First-principles data

the reaction Ni(dmap)2* → Ni(CH3N(CH3)CH2C(CH3)O)(dmap)* + H* on Al/Ni-terminated NiAl(110) precovered with 21.9 Ni per nm² (1.64 nm² cell, dmap: 1-dimethylamino-2-propoxide) was studied in harmonic transition-state theory on RPBE//rev-vdW-DF2 (remark: may include the slab's own magnetism; may be too fast, as any rise to the separated fragments isn't counted), where its 200 °C forward rate constant, log10(k/s⁻¹) equals 5.5, its 300 °C forward rate constant, log10(k/s⁻¹) equals 6.9, its 400 °C forward rate constant, log10(k/s⁻¹) equals 7.9 and its log10 of the reactive sticking coefficient at 300 °C equals -6.7. Within harmonic transition-state theory on optB88-vdW//rev-vdW-DF2, splitting of Rh(CH2CHCH2)(CO)2* into Rh(CO)2* and CH2CHCH2* on the (211) face of rhodium with preadsorbed hydrogen at 11.2 × 10¹⁴ cm⁻² (surface cell area 1.07 nm²) (remark: the same calculation in rev-vdW-DF2 missed its lab check on clean surfaces' barriers; may be too fast, as any rise to the separated fragments isn't counted) is found to have a 200 °C forward rate constant, log10(k/s⁻¹) of 9.7, a 300 °C forward rate constant, log10(k/s⁻¹) of 10.4, a 400 °C forward rate constant, log10(k/s⁻¹) of 10.9 and a log10 of the unblocked reaction probability per gas-surface encounter at 300 °C (no blocking by the layer) of 0.0. the reaction Ir(CH2CHCHCH2)(Cp)* → Ir(Cp)* + CH2CHCHCH2* on Ir(100) was studied in harmonic transition-state theory on rev-vdW-DF2 (remark: this method missed its lab check on barriers; the path may rise further; only an estimate, as no saddle converged), where its 200 °C forward rate constant, log10(k/s⁻¹) equals -3.4, its 300 °C forward rate constant, log10(k/s⁻¹) equals -0.5, its 400 °C forward rate constant, log10(k/s⁻¹) equals 1.6, its log10 of the reverse rate constant in s⁻¹ at 300 °C, per site at unit coverages equals -37.5 and its log10 of the reactive sticking coefficient at 300 °C equals -4.6. MoOCl3* → MoCl3* + O* on Mo(110) precovered with 3.6 C2H5/nm² (surface cell area 1.12 nm²) was studied in harmonic transition-state theory on RPBE//rev-vdW-DF2 (remark: it may split as it lands; the layer rearranges into a higher form than its reference, and a lower one may exist; only an estimate, as no saddle converged; may be too fast, as any rise to the separated fragments isn't counted), where its 200 °C forward rate constant, log10(k/s⁻¹) equals 8.0, its 300 °C forward rate constant, log10(k/s⁻¹) equals 8.8 and its 400 °C forward rate constant, log10(k/s⁻¹) equals 9.3. the reaction Ru(EtCp)* → Ru* + (EtCp)* on Ru(10-15) was studied in harmonic transition-state theory on RPBE//rev-vdW-DF2 (remark: an adsorbate's ring lies on the surface, and has nearly left its metal), where its 200 °C forward rate constant, log10(k/s⁻¹) equals -0.2, its 300 °C forward rate constant, log10(k/s⁻¹) equals 2.1 and its 400 °C forward rate constant, log10(k/s⁻¹) equals 3.7. Within harmonic transition-state theory on RPBE//rev-vdW-DF2, the reaction Co(CH2CHCH2)(CO)* → Co(CH2CHCH2)* + CO* on Co/Si-terminated CoSi2(110) is found to have a 200 °C forward rate constant, log10(k/s⁻¹) of 10.1, a 300 °C forward rate constant, log10(k/s⁻¹) of 10.6, a 400 °C forward rate constant, log10(k/s⁻¹) of 10.9 and a log10 of the reverse rate constant in s⁻¹ at 300 °C, per site at unit coverages of 1.0. CH3CHCH2* → CH2CHCH2* + H* on Al/Cu-terminated θ-CuAl2(101) was studied in harmonic transition-state theory on r2SCAN+rVV10//rev-vdW-DF2 (remark: the same calculation in rev-vdW-DF2 missed its lab check on barriers), where its 200 °C forward rate constant, log10(k/s⁻¹) equals 8.3, its 300 °C forward rate constant, log10(k/s⁻¹) equals 9.3, its 400 °C forward rate constant, log10(k/s⁻¹) equals 9.9 and its log10 of the reactive sticking coefficient at 300 °C equals -4.0. the reaction ZrCpCl3* + Al(CH3)3* → Al(CH3)3Cl* + ZrCpCl2* on Al-terminated D023-ZrAl3(110) was studied in harmonic transition-state theory on r2SCAN+rVV10//rev-vdW-DF2 (remark: the same calculation in rev-vdW-DF2 missed its lab check on barriers; only an estimate, as no saddle converged), where its log10 of the forward reaction rate per site in s⁻¹ at unit coverages and 200 °C equals 4.6, its log10 of the forward reaction rate per site in s⁻¹ at unit coverages and 300 °C equals 6.0, its log10 of the forward reaction rate per site in s⁻¹ at unit coverages and 400 °C equals 7.0 and its log10 of the reverse rate constant in s⁻¹ at 300 °C, per site at unit coverages equals 7.3. Within harmonic transition-state theory on RPBE//rev-vdW-DF2, release of N,N'-dimethylacetamidinate from adsorbed Al(Me-amd)(CH3) as Me-amd*, leaving Al(CH3)*, on Al/Ru-terminated RuAl(110) (Me-amd: N,N'-dimethylacetamidinate) is found to have a 200 °C forward rate constant, log10(k/s⁻¹) of 3.2, a 300 °C forward rate constant, log10(k/s⁻¹) of 4.5, a 400 °C forward rate constant, log10(k/s⁻¹) of 5.3 and a log10 of the reverse rate constant in s⁻¹ at 300 °C, per site at unit coverages of 3.6.